Calculated properties

r2SCAN+rVV10 predicts that the band of the C-H stretch of CH bonded to two C and Ru (5 modes per cell) at the reacting site before the step O-H* + O-Ru(C5H5)* → (O)2Ru* + CpH (earlier: RuCp2 binds at O-H and loses Cp as CpH) on amorphous SiO2 with 4.1 OH/nm² (1.5 nm² surface cell) (remark: such values missed their lab check in r2SCAN+rVV10; one small patch, and a learned potential made the glass) has a harmonic wavenumber of the band's lowest mode of 3194 cm-1 and a harmonic wavenumber of the band's highest mode of 3226 cm-1. r2SCAN+rVV10 predicts that the band of the antisymmetric deformation of CH3 bonded to C (4 modes per cell) at the reacting site after the step ZnEt2 → ZnEt* + Et* on pristine Ir(111) slab (1.0 nm² surface cell) (remark: such values missed their lab check in r2SCAN+rVV10; noisy force constants; the product may have lower forms) has a harmonic wavenumber of the band's lowest mode of 1439 cm-1 and a harmonic wavenumber of the band's highest mode of 1478 cm-1.